Calculated properties

* LiNi2Si in Fm-3m, #225, (110) face, 7.7 Å thin film: optB88-vdW work function 3.98 eV
* Ti4CoSn in P4/mcc, (101) surface, 4.0 Å film: DFT-r2SCAN work function 4.15 eV